Calculated properties

Q: What does PBE+D3(BJ) give for a neutral vacancy on the Sb sublattice (3-fold site) in Sb₂STe₂ in R3m, No. 160 (35-atom simulation cell)?
A: The average nearest-neighbor outward relaxation at the defect site is 0.242 angstrom and the largest atomic shift in the host crystal is 0.292 angstrom.

Q: What does rev-vdW-DF2 give for neutral antisite Te on the As sublattice in Ge₂As₂Te₅ in P-3m1, No. 164 (36-atom simulation cell)?
A: The average nearest-neighbor outward relaxation at the defect site is 0.136 angstrom and the largest atomic shift in the host crystal is 0.190 angstrom.

Task: estimate the DFT (PBE) result for a neutral vacancy on the Sr sublattice in SrCeO₃ in P3m1, No. 156 (45-atom simulation cell).
Answer: average nearest-neighbor outward relaxation at the defect site 0.126 angstrom and largest atomic shift in the host crystal 0.254 angstrom

Task: estimate the DFT (PBEsol) result for neutral antisite P on the Sb sublattice in ordered InP₀.₅Sb₀.₅ in P3m1, No. 156 (36-atom simulation cell).
Answer: average nearest-neighbor outward relaxation at the defect site -0.196 angstrom and largest atomic shift in the host crystal 0.205 angstrom

Task: estimate the DFT (r2SCAN) result for a neutral vacancy on the Li sublattice in wurtzite LiBr (36-atom simulation cell).
Answer: average nearest-neighbor outward relaxation at the defect site 0.024 angstrom and largest atomic shift in the host crystal 0.045 angstrom

Task: estimate the DFT (PBEsol) result for a neutral vacancy on the Cd sublattice (6-fold site) in inverse spinel Cd₂SnO₄ in Imma, No. 74 (28-atom simulation cell).
Answer: average nearest-neighbor outward relaxation at the defect site 0.101 angstrom and largest atomic shift in the host crystal 0.146 angstrom

Q: What does DFT (PBE) give for a neutral vacancy on the Ti sublattice (6-fold site) in ordered Ba₀.₅Sr₀.₅TiO₃ in P4mm, No. 99 (40-atom simulation cell)?
A: The average nearest-neighbor outward relaxation at the defect site is 0.187 angstrom and the largest atomic shift in the host crystal is 0.480 angstrom.

Q: What does DFT (PBEsol) give for a neutral vacancy on the Te sublattice (next to 1 Cd and 3 Zn) in Cd₂ZnSeTe₂ in P3m1, No. 156 (24-atom simulation cell)?
A: The average nearest-neighbor outward relaxation at the defect site is -0.064 angstrom and the largest atomic shift in the host crystal is 1.002 angstrom.

Task: estimate the DFT (PBEsol) result for a neutral vacancy on the La sublattice in La₂O₃ in P6/mmm, No. 191 (30-atom supercell at +2% (0001) epitaxial strain).
Answer: average nearest-neighbor outward relaxation at the defect site 0.206 angstrom and largest atomic shift in the host crystal 0.400 angstrom

Task: estimate the DFT (PBEsol) result for a neutral vacancy on the Zn sublattice in spinel ZnGa₂O₄ in Fd-3m, No. 227 (28-atom simulation cell).
Answer: average nearest-neighbor outward relaxation at the defect site 0.106 angstrom and largest atomic shift in the host crystal 0.110 angstrom

Task: estimate the DFT (PBEsol) result for neutral antisite vanadium on the Al sublattice in Heusler VFe₂Al (32-atom simulation cell).
Answer: average nearest-neighbor outward relaxation at the defect site -0.039 angstrom and largest atomic shift in the host crystal 0.039 angstrom

Task: estimate the DFT (PBE) result for a neutral N vacancy in γ-Si3N4 in Fd-3m (28-atom cell).
Answer: average nearest-neighbor outward relaxation at the defect site 0.004 angstrom and largest atomic shift in the host crystal 0.055 angstrom